Computed values

Task: estimate the HSE06 (partly with r2SCAN force constants) + T-matrix and Boltzmann transport result for P on the C site in 4H-carborundum (4H phase, carbon k position, q = +1, 1×10²⁶ defects/m³, 300 K, relaxation-time approx., no scattering by free electrons or holes) (remark: the same calculation in r2SCAN missed its lab check on dopants that give free carriers; the defect's scattering is probably a little low).
Answer: phonon frequency at 50% thermal conductivity accumulation 3.9 THz and phonon mean free path Λ corresponding to a normalized cumulative thermal conductivity of 50% 1100 nm